Simulation summary

O vacancy near the interface of SiO2 deposited on the polar faces of GaN, Ga-face (0001) GaN/a-SiO2 interface 1, site 0.7 Å into the SiO2, bonded to 2 Ga + 1 Si
functional: HSE06
remark: one site in one model; one charge is only metastable; includes a wider rearrangement of the stack; this method missed its lab check; includes rebonding
ET,vert(-2→-1) − EV(GaN): 2.19 eV
relaxation energy after the vertical transition from charge -2 to -1: 1.69 eV
total mass-weighted displacement, -1/-2: 16.0 amu^½ Å